Calculated properties

When Al₂AsSb(112̄0) (P3m1, no. 156) (8.4 Å film) is calculated with HSE06@PBE, the ionisation energy is 5.44 eV.
We ran PBE+D3(BJ) on InGa₃P₂Sb₂ (Fmm2, no. 42) and found that its alloy formation enthalpy from the P4̄m2 parent compounds In₂PSb and Ga₂PSb is 8.182 meV per atom.
We ran DFT-LDA on a neutral O vacancy (3-fold site) in KCuNb₂O₆ (potassium copper niobium oxide) (R32, no. 155) (40-atom cell, from the pure elements) (remark: doubtful: it includes the strain energy of another functional's geometry) and found that its E_f is 5.24 eV.
We ran GGA-PBE on Al₂PAs(010) (Cm, no. 8) (9.9 Å film) and found that its specific surface energy is 0.79 J/m².